DFT results

* Ru7Ti3Ta2 [#156]: PBEsol ΔH_f -0.22 eV/atom